When BaSrCa2Ti4O12 (space group I4/mmm) is calculated with PBEsol+U (remark: doubtful: it includes the strain energy of another functional's geometry), the energy relative to the composition-weighted average of BaCaTi2O6 and SrCaTi2O6 in their P4/mmm forms is 1.829 meV per atom.